Simulation summary

r2SCAN molecular dynamics gives one impact of a neutral 48 eV Ar atom on graphite(0001) (incident along the normal, on a line that passes 0.08 Å from C at the top and 1.36 Å from C at the top, slab at 0 K) (remark: not checked against measurements; one trajectory, not a mean) a kinetic energy Ek of Ar after scattering from the surface of 8.76 eV, a fraction of incident energy retained by the reflected Ar of 18.3 %, a θf (scattered Ar, from normal) of 3 ° and an angle through which the reflected Ar projectile is deflected from its original direction of 177 °.